With r²SCAN+SOC, we obtain for trigonal InCdBiBr6 (P312) a volume of 36.3 Å³/atom.
Calculations on rhombohedral Cd4Hg3S6Se (R3m) with Stillinger-Weber (force field) yield a volume of 25.4 Å³/atom.
With r2SCAN, we obtain for rhombohedral Ga4Al3P3Sb4 (R3m) a lowest optical phonon at the zone centre (negative if imaginary) of 32.81 cm⁻¹.
With revTPSS, we obtain for rhombohedral RbCrS2 (R3m) (remark: doubtful: it includes the strain energy of another functional's geometry) an energy of formation of -0.94 eV/atom.
With LDA, we obtain for ReNiPdSe6 (P312) (remark: doubtful: it includes the strain energy of another functional's geometry) an energy of formation of -0.12 eV/atom.
With HSE06, we obtain for tetragonal RbTl2NbSe4 (I-42m) (under 2 GPa pressure) a lowest optical phonon at the zone centre (negative if imaginary) of 26.33 cm⁻¹.
With r2SCAN, we obtain for cubic Rb2MgCdF6 (Fm-3m) (remark: without LO-TO splitting) a top optical phonon of 502 cm-1.
With MACE-MPA-0 (machine-learned potential), we obtain for rhombohedral AlB6N4P3 (R3m) ((0001) plane strained biaxially by -1.5%) an energy relative to the unstrained cell of 5.810 meV/atom and a mean in-plane stress, positive in tension of -6.949 GPa.
Calculations on tetragonal Sr2MnSnO6 (I4/m) with PBEsol (remark: without LO-TO splitting) yield a top optical phonon of 757 cm-1.
With PBEsol, we obtain for monoclinic CsRbOsO2F4 (Cm) ((001) plane strained biaxially by +3%) an energy relative to the unstrained cell of 4.636 meV/atom and a mean in-plane stress, positive in tension of 1.364 GPa.
Calculations on rhombohedral Sr2ScSbO6 (R-3) with N12 (remark: doubtful: it includes the strain energy of another functional's geometry) yield an energy of formation of -2.68 eV/atom.
With SevenNet-l3i5 (machine-learned potential), we obtain for rhombohedral Ba2CoGa (R3m) an elastic constant C11 of 30.19 GPa, an elastic constant C12 of 31.52 GPa, an elastic constant C13 of 0.16 GPa, an elastic constant C33 of 0.27 GPa and an elastic constant C44 of -0.10 GPa.
Calculations on trigonal Cu3Te2 (P-3m1) with HSE06 yield an energy of formation of -0.09 eV/atom.
Calculations on hexagonal Mg3CuGa2Al3 (P-62m) with vdW-DF3-opt1 yield a density of states within about 0.2 eV of the Fermi level of 0.299 states/eV per atom.
With r2SCAN, we obtain for MgPt5 (Cmmm) (-0.75% uniaxial strain along [100]) a longest distance from Pt to its first shell of neighbours of 2.883 Å.
With BLYP, we obtain for CoTaO3 (R-3) a net moment of 0.40 μB/atom.